First-principles data

DFT-r2SCAN gives an interstitial H atom near the interface of Al2O3 with GaN(0001) (N-face (000-1) GaN against Al2O3, interface 2, 0.8 Å into the GaN, neighbours 1 N (charge +1) or 3 Al (charge -1)) (remark: one site in one model; one charge is only metastable; the H stays a proton, with its electrons on the stack's own atoms; the same calculation in HSE06 missed its lab check) a thermodynamic charge transition level ε(+1/0) referenced to the GaN valence band maximum of 3.83 eV.